Calculated properties

Crystal  System  Method  Remark  Result
diamond cubic Si  Ga–Pt defect pair (Ga_Si–Pt_Si), 0 charge state, S = 1/2, symmetry close to Cs  r²SCAN on HSE06 geometries  -  total net spin on gallium atoms 0.01 electrons; total net spin on platinum atoms 0.20 electrons; total net spin on silicon atoms 0.78 electrons
wurtzite GaN  Mn–vacancy defect pair (Mn_Ga–V_Ga), q = +1, S = 2, approximate C1 symmetry  r²SCAN on HSE06 geometries  a state with opposed spins is lower; the ground state is unsure  total net spin on gallium atoms 0.07 electrons; total net spin on manganese atoms 1.94 electrons; total net spin on nitrogen atoms 2.00 electrons